DFT (PBEsol) predicts that TaNb2VN4 (Pmm2) (+3% biaxial strain in the (001) plane, other dimensions held) (remark: without LO-TO splitting) has a highest Γ-point phonon frequency of 601 cm⁻¹.
BLYP gives Fe2Sb3 (R-3c) a net magnetic moment μ of 0.22 Bohr magnetons per atom.
HSE06 hybrid DFT gives Ca2Pd2Zn (Immm) (+1.8% shear strain between [010] and [100]) a calculated band gap E_g of 0.00 eV.
HSE06 hybrid DFT predicts that chalcopyrite AgAlSe2 (+0.8% uniaxial strain along [110]) has a calculated band gap E_g of 2.35 eV. Experiment gives unstrained AgAlSe2 (chalcopyrite, I-42d) a band gap of 2.55 eV.
r2SCAN meta-GGA predicts that BaMg2Cu3 (P4/mmm) has a formation energy from the elements of 0.09 eV/atom.
DFT (PBEsol) gives VIrSi (P-62m) a density ρ of 11.01 g/cm^3, a mean distance to the closest neighbouring atom of 2.427 Å, a length of lattice vector a of 6.181 Å, a cell parameter along the c axis of 3.711 Å and a V-site bond length averaged over the 15 nearest neighbours of 2.873 Å.
DFT-LDA gives C22H18N4O6S2 (P21/c) (+1.5% uniaxial strain along [100]) a harmonic mean of the directional hole effective masses of 5.438 m_e.
WC gives Pb4SnSe2Te3 (Imm2) (+1.5% biaxial strain in the (010) plane) an electron band mass of 0.14 m_e.